Within HSE06 on r2SCAN+rVV10 geometries, non-polar orthorhombic (Pbcn) HfO2 with Zr on 25% of the cation sites, with the dopants filling adjacent cation planes in turn, normal to the polar phase's c axis (σ = 0, Hf24Zr8O64 supercell) is found to have a calculated band gap (counting any defect levels) of 6.40 eV.

Within r2SCAN+rVV10, the 180° domain wall on (21-30) in wurtzite LiI (an IDB* with a kink every 2½ cells, whose step moves those kinks, at -3% biaxial strain across the polar axis) (remark: not checked against measurements; small changes of the gap are unreliable) is found to have a calculated band gap (of a single domain, on the supercell's k-mesh) of 5.00 eV, a calculated band gap (with the walls, on the supercell's k-mesh) of 5.00 eV, a valence band edge relative to a single domain's of 0.01 eV and a conduction band edge relative to a single domain's of 0.01 eV.

Within optB88-vdW//rev-vdW-DF2, titanium difluoride (Fm-3m) (remark: open d shells are described poorly without a U; on a k-mesh that can miss the band edges) is found to have a calculated band gap of 0.64 eV.

polar orthorhombic (Pca21) Hf0.5Zr0.5O2 with Al on 6.25% of the cation sites and compensating vacancies on 1.56% of the O sites (stress-free, one quasi-random Hf15Zr15Al2O63 cell) was studied in HSE06 on r2SCAN+rVV10 geometries (remark: not checked against measurements), where its calculated band gap (counting any defect levels) equals 5.17 eV.

tetragonal (P42/nmc) ZrO2 with Cd on 3.12% of the cation sites and compensating vacancies on 1.56% of the O sites (stress-free, one quasi-random Zr31CdO63 cell) was studied in DFT-HSE06 (remark: not checked against measurements), where its calculated band gap (counting any defect levels) equals 5.18 eV.

polar orthorhombic (Pca21) Hf0.5Zr0.5O2 with Gd on 6.25% of the cation sites and compensating vacancies on 1.56% of the O sites (clamped to the polar phase's (111) plane at +1% biaxial strain, in its own lowest orientation, one quasi-random Hf15Zr15Gd2O63 cell) was studied in DFT (LDA) (remark: not checked against measurements; 4f levels left out), where its calculated band gap (counting any defect levels) equals 3.36 eV.

germanium-alloyed ZrO2 in the tetragonal P42/nmc structure with the solute occupying 12.5% of cation positions and filling one by one the adjacent cation layers stacked along the a axis of the polar cell (σ = 0, Zr28Ge4O64 supercell) was studied in HSE06 on r2SCAN+rVV10 geometries (remark: not checked against measurements), where its calculated band gap (counting any defect levels) equals 5.55 eV.

wurtzite Al0.75Sc0.25N with Y on 16.7% of the cation sites ((0001) film at -2% biaxial strain, one quasi-random Al28Sc12Y8N48 cell) was studied in HSE06 on r2SCAN+rVV10 geometries (remark: this method missed its lab check), where its calculated band gap (counting any defect levels) equals 4.26 eV.